Calculated properties

With r2SCAN+rVV10, we obtain for a free-standing (001) slab of polar orthorhombic (Pca21) ZrO2 with 6 cation layers (c as polar axis, both surfaces NH-substituted (2 NH for 2 O per 27 Å² on each), P+ and P− faces as cut) (remark: not checked against measurements; the film left that phase as it relaxed, and what it became depends on the search) a relaxation of the metal-layer spacing d_1,2 compared with the bulk crystal (first layer on the positive side of the polarization) of -0.6 %, a relaxation of the metal-layer spacing d_2,3 compared with the bulk crystal (first layer on the positive side of the polarization) of 3.9 %, a relaxation of the metal-layer spacing d_3,4 compared with the bulk crystal (first layer on the positive side of the polarization) of 3.7 %, a relaxation of the metal-layer spacing d_4,5 compared with the bulk crystal (first layer on the positive side of the polarization) of 3.8 % and a relaxation of the metal-layer spacing d_5,6 compared with the bulk crystal (first layer on the positive side of the polarization) of -0.7 %.